When amorphous Zr39Al37Hf24 oxide is calculated with r²SCAN (remark: a learned potential made the glass), the static relative permittivity ε_r is 17.267. We ran r²SCAN on melt-quenched amorphous ZnO–In2O3 (71 mol% ZnO, 29 mol% In2O3) (remark: a learned potential made the glass) and found that its static relative permittivity ε_r is 14.153.